| Crystal | Space group | Theory | Excess of the least direct gap over the band gap by DD-r2SCANH [eV] |
|---|---|---|---|
| tetragonal Al₃CuAs₂Se₂ | P4̄m2 | DD-r2SCANH with spin-orbit coupling | 0.00 |